Calculated properties

| formula | space group | theory | remark | result |
|---|---|---|---|---|
| CaV2Al20 | No. 227 | r2SCAN | metallic, and in good metals electrons carry most of the heat | K/G 1.46; speed of longitudinal sound waves 7.83 km s⁻¹; shear sound velocity 4.69 km s⁻¹; average sound velocity 5.19 km s⁻¹; θ_Debye 609 K; lower limit of lattice thermal conductivity 1.5 W/(m·K) |
| MgAl4O7 | No. 15 | r2SCAN | - | bulk modulus 141 GPa |